Compound & Case & Functional & Remark & Result \\
\hline
elementary step CH3CH2OH* → CH3CH2O* + H* on CH2CHCH2-covered Ir(111) with 2.9 preadsorbed CH2CHCH2 per nm² & surface cell area 1.03 nm² & rev-vdW-DF2 & this method missed its lab check on clean surfaces' barriers; any barrier to entering the layer is left out & transition-state energy referenced to the vapor-phase reactant 0.06 eV \\
an extra V atom in amorphous Mo2C & relaxed from the largest voids, mean over sites & DFT-r2SCAN & this method missed its lab check; a learned potential made the glass; single hops understate the barrier to diffusion & single-hop diffusion barrier, easiest hop 2.07 eV; solution energy at the transition state of the lowest-barrier hop (bulk V reference) 2.12 eV \\